DFT results

- amorphous InGaZnO4 of low density (4.75 g/cm³), In atom (neighbours O at 2.10, 2.11, 2.28, 2.29 and 2.32 Å; H at 1.90 Å; nearest metal In at 3.00 Å; 1.9 Å from the defect) at an O vacancy holding one H (charge 0; as H on metal; the missing O was bonded to 2 In and 1 Zn; nearest metals In at 1.6 Å, Zn at 2.4 Å, In at 2.4 Å, Ga at 3.0 Å and In at 3.7 Å): HSE06 on r2SCAN geometries (remark: not checked against measurements; a learned potential made the glass; it may ionize in a larger cell; this method's Ga and In couplings were 30 to 70% too small in two measured radicals; the isotropic part lacks core polarization; this form is never the stable one in HSE06) ¹¹⁵In Fermi contact hyperfine coupling 747 MHz, smallest-magnitude eigenvalue of the In-115 hyperfine matrix 720 MHz, A_mid(¹¹⁵In) (hyperfine principal value of intermediate magnitude) 722 MHz, ¹¹⁵In hyperfine interaction along the principal axis of strongest coupling 798 MHz